Q: What does B3LYP-D4/C-PCM give for TS1 for Al–P cleavage by HCl in the AlP cluster model AlCl2(H2O)-PH2 in aqueous solution (3 further explicit waters, etchant at 1 mol/L, its parts already together, a path on which the metal first binds the new group; at this point: H transfer)?
A: The Al–P(leaving group) distance is 2.369 Å and the magnitude of the imaginary wavenumber is 1040 cm-1.